Simulation summary

the reaction CH3CH(CH3)OH* → CH3CH(CH3)O* + H* on Mo(110) precovered with 2.3 acac per nm² (1.75 nm² cell, acac: acetylacetonate) was studied in harmonic transition-state theory on RPBE//rev-vdW-DF2 (remark: the layer has a lower arrangement that the search missed; any barrier to entering the layer is left out; may be too fast, as any rise to the separated fragments isn't counted), where its common logarithm of the reaction probability per surface collision from the gas phase at 300 °C, layer blocking not included equals -12.2. Within harmonic transition-state theory on r2SCAN+rVV10//rev-vdW-DF2, the dissociation of adsorbed CH3CH(CH3)OH into adsorbed CH3C(CH3)OH and H on Rh(111) with 1.9 preadsorbed Cp ligands per nm² (in-plane cell area 1.57 nm²) (remark: the same calculation in rev-vdW-DF2 missed its lab check on clean surfaces' barriers; any barrier to entering the layer is left out; the slab's lower magnetic state isn't used; may be too fast, as any rise to the separated fragments isn't counted) is found to have a common logarithm of the reaction probability per surface collision from the gas phase at 300 °C, layer blocking not included of -1.9. the reaction HCOOH* → HCO* + OH* on Ir(211) precovered with 1.6 acac per nm² (1.82 nm² cell, acac: acetylacetonate) was studied in harmonic transition-state theory on optB88-vdW//rev-vdW-DF2 (remark: the same calculation in rev-vdW-DF2 missed its lab check on clean surfaces' barriers; the layer has a lower arrangement that the search missed; counts from the reactant's rearranged layer; the top may be too high, as its layer is in a higher form than the reactant's; the search may have missed a lower arrangement of the layer; any barrier to entering the layer is left out), where its common logarithm of the reaction probability per surface collision from the gas phase at 300 °C, layer blocking not included equals -1.5. Within harmonic transition-state theory on r2SCAN+rVV10//rev-vdW-DF2, the reaction SiH3N(CH3)2* → N(CH3)2* + SiH3* on Si-terminated TaSi2(10-12) whose surface already holds 7.9 CH3 per nm² (in-plane cell area 1.53 nm²) (remark: the same calculation in rev-vdW-DF2 missed its lab check on clean surfaces' barriers; the layer has a lower arrangement that the search missed; the saddle has no imaginary mode on a rigid slab; the surface itself rearranges; the layer rearranges into a higher form than its reference, and a lower one may exist; may be too fast, as any rise to the separated fragments isn't counted) is found to have a common logarithm of the reaction probability per surface collision from the gas phase at 300 °C, layer blocking not included of -15.7. RuCl2(CO)3* → RuCl2(CO)2* + CO* on Ru(0001) precovered with 3.9 Cl atoms/nm² (in-plane cell area 1.02 nm²) was studied in harmonic transition-state theory on rev-vdW-DF2 (remark: this method missed its lab check on clean surfaces' barriers; the saddle has no imaginary mode on a rigid slab; the layer rearranges into a higher form than its reference, and a lower one may exist; any barrier to entering the layer is left out; may be too fast, as any rise to the separated fragments isn't counted), where its common logarithm of the reaction probability per surface collision from the gas phase at 300 °C, layer blocking not included equals 0.0. Within harmonic transition-state theory on r2SCAN+rVV10//rev-vdW-DF2, the reaction Ni(CH2CHCH2)(Cp)* → Ni(Cp)* + CH2CHCH2* on Ni/Si-terminated NiSi(111) precovered with 2.6 N(CH3)2 per nm² (in-plane cell area 1.16 nm²) (remark: the same calculation in rev-vdW-DF2 missed its lab check on clean surfaces' barriers; the barrier may be too high, as the path starts above the reactants' lowest state; the layer rearranges into a higher form than its reference, and a lower one may exist; any barrier to entering the layer is left out; may be too fast, as any rise to the separated fragments isn't counted) is found to have a common logarithm of the reaction probability per surface collision from the gas phase at 300 °C, layer blocking not included of -1.4. the reaction MoO2Br2* → MoOBr2* + O* on Si-terminated tetragonal MoSi2(112) precovered with 6.5 Br per nm² (1.24 nm² cell) was studied in harmonic transition-state theory on rev-vdW-DF2 (remark: this method missed its lab check on clean surfaces' barriers; the layer has a lower arrangement that the search missed; the saddle has no imaginary mode on a rigid slab; the surface itself rearranges; may be too fast, as any rise to the separated fragments isn't counted), where its common logarithm of the reaction probability per surface collision from the gas phase at 300 °C, layer blocking not included equals -0.2.